| Compound | Space group | Theory | Shortest V–neighbor distance in the first coordination shell [Å] | Maximum first-shell bond length around vanadium [Å] |
|---|---|---|---|---|
| ordered Zr0.5Ti0.5V2Si6 | P2 | DFT (r2SCAN) | 2.472 | 2.766 |
| O10 Ta3 V1 | Pm | DFT (r2SCAN) | 1.604 | 1.750 |
| ordered HfVSi1.5Ge0.5 | Pm | DFT (r2SCAN) | 2.502 | 2.884 |